Q: What does DFT-PBEsol give for Sr-doped polar orthorhombic (Pca2_1) HfO2 with Sr on 3.12% of cation sites, compensating vacancies on 1.56% and uncompensated vacancies on 3.12% of the O sites (σ = 0, single SQS configuration, Hf31SrO61) (remark: not checked against measurements)?
A: The unit-cell parameter a is 5.238 angstrom, the lattice parameter b is 5.016 angstrom and the c lattice parameter is 5.050 angstrom.

Task: estimate the DFT-r2SCAN result for Be+Zr co-substituted AlN in the zinc blende structure (cation site fractions: Be 8.33%, Zr 8.33%) (σ = 0, single SQS configuration, Al40Be4Zr4N48) (remark: not checked against measurements).
Answer: unit-cell parameter a 4.396 angstrom

Task: estimate the DFT (LDA) result for AlN:Mg,Hf (8.33 and 8.33 cat%, respectively), layered hexagonal structure with the layers fixed flat (εxx = εyy = +3% referred to the wurtzite phase's (0001) plane, one SQS realization, Al40Mg4Hf4N48) (remark: not checked against measurements).
Answer: unit-cell parameter a 3.249 angstrom and c lattice parameter 4.281 angstrom

Task: estimate the DFT-PBEsol result for rock-salt MgO with 8 Be for Mg in 16 formula units (lowest arrangement found, stress-free, space group I41/a, pseudocubic axes a ≤ b ≤ c) (remark: not checked against measurements; the rock-salt cell is probably only metastable; the rock-salt cell is far from its ideal form).
Answer: cell parameter a 3.987 angstrom, b 4.293 angstrom, unit cell parameter c 4.293 angstrom and cell volume per formula unit 18.37 Å3